Simulation summary

With r2SCAN, we obtain for interstitial N at the 90° Shockley partial in Si (Fd-3m) (Burgers vector 1/6⟨112⟩, line along ⟨110⟩, glide plane (111), core structure: glide set, with the single-period reconstruction, one defect per 15.4 Å of line) a distance from N to its nearest atom (at the core, charge 0) of 1.76 Å, a Löwdin charge of N (at the core, charge 0) of -0.92 e, a distance of its best site from the core's centre (charge 0) of 0.6 Å and an excess Voronoi volume of its best site in the clean core (charge 0) of -0.4 %.